Task: estimate the r²SCAN result for LuBeSi [P6<sub>3</sub>/mmc].
Answer: formation energy -0.7 eV atom⁻¹

Q: What does HSE give for Y<sub>2</sub>ZrO<sub>5</sub> [P2<sub>1</sub>/m]?
A: The calculated electronic band gap is 5.8 eV.

Task: estimate the HSE result for Hg<sub>2</sub>CdO<sub>2</sub> [C2/m].
Answer: calculated electronic band gap 1.2 eV

Task: estimate the GGA-PBE result for CeTiGeH [P4/nmm].
Answer: formation energy -0.7 eV atom⁻¹

Q: What does r2SCAN+rVV10 give for Li2EuBe2Ge2 [R-3m]?
A: The calculated electronic band gap is 0.0 eV.

Q: What does GGA-PBEsol give for Cr<sub>2</sub>MnB<sub>4</sub> [Immm]?
A: The average volume per atom is 8 Å³/atom.

Q: What does r²SCAN give for ordered Mg<sub>0.5</sub>Zn<sub>0.5</sub>O [P4/mmm]?
A: The density is 5.30 g cm⁻³, the decomposition energy ΔE<sub>d</sub> (compound minus competing phases) is 47 meV/atom and the cohesive energy (E<sub>coh</sub>) is 4.47 eV atom⁻¹.

Q: What does r²SCAN give for Rb<sub>3</sub>AgSe [Pnma]?
A: The calculated electronic band gap is 1.6 eV.